Simulation summary

| Formula | Symmetry | System | Method | Remark | Result |
|---|---|---|---|---|---|
| bixbyite diindium trioxide | - | vacancy–Hf defect pair (Va_O–Hf_In), on the In site with 6 O neighbours at a mean 2.19 Å, net spin 0 μB at charge +3 and 1 μB at charge +2 | r2SCAN meta-GGA | the pair isn't bound at some charges; the host also self-traps holes; such energies were too low in their lab check | vertical photoluminescence energy for hole capture at charge +2 0.93 eV |
| InGaZnO4 (indium gallium zinc oxide) | P2/m | F–Hf defect pair (F_i–Hf_In), with its cations ordered, on the In site with 6 O neighbours at a mean 2.19 Å, net spin 1 μB at charge +1 and 0 μB at charge 0, in a metastable form at charge +1 | HSE06 hybrid DFT | such energies were too low in their lab check | vertical transition energy for radiative electron capture, initial charge state +1 0.73 eV; vertical photoionization energy for hole emission from charge state +1 2.29 eV |